formula & case & functional & lattice parameter along the a axis [Å] & thickness excluding van der Waals radii [Å] \\
\hline
Ge3H & 2D sheet & DFT (PBEsol) & 4.021 & 10.41 \\